{"compound": "La3Cu", "space_group": "Pnma, no. 62", "method": "DFT (PBEsol)", "theoretical band gap [eV]": 0.00}
{"compound": "InGa2Sn", "space_group": "P4/nmm, no. 129", "method": "hybrid DFT (HSE06)", "theoretical band gap [eV]": 0.00}
{"compound": "Sr5Ca", "space_group": "P-62m, no. 189", "method": "HISS", "theoretical band gap [eV]": 0.00}
{"compound": "Ir2Ni", "space_group": "Pnma", "method": "DFT-LDA", "theoretical band gap [eV]": 0.00}
{"compound": "GeTe", "space_group": "P21, no. 4", "method": "HSE06+D3(BJ)", "theoretical band gap [eV]": 0.00, "experiment": "GeTe (R3m): optical gap = 0.8 eV (crystalline, approximate absorption edge, probably Burstein-shifted above the true gap)"}
{"compound": "BaZrF6", "space_group": "Cmme", "system": "(110) surface, 6.3 Å film", "method": "HSE03", "theoretical band gap [eV]": 8.22}
{"compound": "CrS2", "space_group": "R3m, no. 160", "system": "2D form, layer count 2", "method": "r2SCAN+D3(BJ)", "theoretical band gap [eV]": 0.67}
{"compound": "ScPdP", "space_group": "Pnma, no. 62", "system": "(001) slab, 7.4 Å thin film", "method": "DFT (PBEsol)", "theoretical band gap [eV]": 0.00}
{"compound": "ScBi2S4Cl", "space_group": "C2/m", "system": "(010) surface, 7.8 Å film", "method": "hybrid DFT (HSE06)", "theoretical band gap [eV]": 2.60}
{"compound": "BaNiCu2", "space_group": "R-3m, no. 166", "method": "r2SCAN+rVV10", "theoretical band gap [eV]": 0.00}
{"compound": "Cs2SnHg2Te4", "space_group": "C2/m, no. 12", "system": "(010) slab, 9.4 Å thin film", "method": "DFT (PBEsol)", "theoretical band gap [eV]": 0.68}
{"compound": "Y6In5Ga", "space_group": "Cmmm, no. 65", "system": "(100) slab, 7.8 Å thin film", "method": "HSEsol", "theoretical band gap [eV]": 0.00}